Computed values

RPBE//rev-vdW-DF2 predicts that the reaction CH2CHCHC* → CHCHCHC* + H* on Al/Sc-terminated Al3Sc(111) has an activation energy (Ea) relative to the adsorbed reactant state of 0.92 eV.

r2SCAN on r2SCAN+rVV10 geometries gives Hf-for-Al substitution at the (11-20) 180° domain wall of wurtzite-structure AlN (the armchair inversion boundary, charge +1, one defect per 107 Å² of wall) (remark: not checked against measurements; uncorrected for its images' field, which can attract the wall) an Eb to the domain wall (positive if attractive) of 0.006 eV and an abs(E_domain 1 − E_domain 2) of the defect of 0.000 eV.

r²SCAN gives Ti solute atom at an Ga lattice site near the I2 SF on (0001) of gallium nitride (space group #186) (charge +1) a net atomic charge of Ti from Bader analysis, site nearest the fault plane of 2.04 e, a nearest-neighbor distance of Ti on the site nearest the fault plane of 1.926 Å, a net atomic charge of Ti from Bader analysis, far from the fault of 2.05 e and a Ti nearest-neighbour distance far from the fault plane of 1.929 Å.

RPBE//rev-vdW-DF2 predicts that H2O* + Cl* → HCl* + OH* on Al-terminated θ-CuAl2(001) (remark: a lower minimum lies just before the saddle) has a transition-state energy relative to the separately adsorbed reactants of 0.77 eV.

GGA-PBEsol gives Mn at an interstitial site in 3C-silicon carbide (in the lowest form on its migration path) (remark: not checked against measurements) a triply degenerate eigenvalue of the elastic dipole tensor (q = +2, EF = Ev, > 0 for dilatation of the crystal) of 15.3 eV.

B3LYP-D4/C-PCM gives TS2 of the aqueous Ge(OH)F2-OGe(OH)3 + HF + H3O⁺ reaction (Ge–O cleavage, cluster model of GeO2) (3 further explicit waters, etchant at 1 mol/L, its parts already together, associative path; at this point: Ge-O forms) a d(Ge–O) for the bond to the leaving group of 1.831 Å, a magnitude of the imaginary vibrational frequency of 77 1/cm, a length of the forming Ge–O bond of 3.156 Å and a bond angle between the attacking and departing groups of 70 deg.

r²SCAN predicts that the C-Ti pair (C_N–Ti_Si) in beta-silicon nitride (charge -1, on the N site with 3 Si at 1.73 to 1.74 Å) (remark: such values missed their lab check) has a N 1s ΔBE (initial state, defective minus perfect crystal, 2-atom average at 3.5 Å from the defect center) of -0.60 eV, a N 1s ΔBE (initial state, defective minus perfect crystal, 2-atom average at 3.6 Å from the defect center) of -0.59 eV and an initial-state N 1s core-level binding energy shift relative to the pristine crystal for an atom 3.9 Å from the defect center of -0.21 eV.

RPBE//rev-vdW-DF2 predicts that the reaction Ru(PhEt)(chd)(g) → Ru(s) + PhEt(g) + C6H6(g) + H2(g) (PhEt: ethylbenzene, chd: 1,3-cyclohexadiene) (remark: this method missed its lab check, putting depositions too far uphill) has a ZPE-uncorrected reaction energy (electronic energies only) of -1.39 eV, a Gibbs reaction energy at 200 °C, all gases at 1 bar each of -3.07 eV, a Gibbs reaction energy at 300 °C, all gases at 1 bar each of -3.37 eV and a Gibbs reaction energy at 400 °C, all gases at 1 bar each of -3.67 eV.